DFT results

With PET-OMat-S (machine-learned potential), we obtain for a (11-20)-oriented surface of rhombohedral Zn2Mg2BaGe2 (space group R-3m) (film thickness 4.5 Å) a surface formation energy of 0.48 J/m².
Calculations on a (100)-oriented surface of tetragonal NiRhLaSi2 (space group P4/nmm) (film thickness 6.1 Å) with DFT-PBEsol yield a surface formation energy of 1.79 J/m².